First-principles data

| compound | space group | method | magnetic moment per atom [μ_B/atom] |
|---|---|---|---|
| tetragonal Fe$_{7}$Co | P4/mmm | WC | 2.18 |